| Crystal | Space group | Method | Calculated smallest direct band-gap energy Eg,dir [eV] | Calculated fundamental gap including spin–orbit effects [eV] |
|---|---|---|---|---|
| CaMg2BiAs | P3m1, No. 156 | r2SCAN+rVV10 | 1.16 | 0.60 |
| Li2HgPuCl8 | P2/m, No. 10 | r2SCAN+U | 1.41 | 1.43 |